Computed values

compound; space group; theory; result
orthorhombic ScSbTe₃; Pnma, no. 62; r2SCAN+D4; formation energy per atom -0.77 eV/atom
orthorhombic La₃BeSi₃; Imm2, no. 44; r²SCAN; "mass per unit volume 5.13 g/cm3; formation energy with respect to competing phases 18 meV/atom; crystal binding energy relative to isolated atoms 4.94 eV/atom; electronic DOS g(EF) 0.42 per eV per atom"
orthorhombic CdAsP; I2₁2₁2₁, no. 24; an optimally tuned hybrid with spin-orbit coupling; calculated E_gap 1.19 eV
monoclinic Ag₃ZrTe₄; Pm, no. 6; r²SCAN; calculated E_gap 0.00 eV